DFT results

## NbV4W in F-43m
MACE-MPA-0 (machine-learned potential) results
V/N: 15 Å3/atom

## LaIr2Zn2B in P4/mmm, No. 123
LAK results
E_f: -0.6 eV per atom